Computed values

a-InGaZnO4, Zn atom (bonded to 4 O at 1.93 to 2.01 Å), pristine structure from quench run 2 by r²SCAN with semicore states (remark: such values missed their lab check; a learned potential made the glass) -> ⁶⁷Zn quadrupole coupling C_Q (eQV_zz/h) 22.8 MHz